## RuRh3P3 in Pnma
DFT-r2SCAN results
energy of formation: -0.74 eV/atom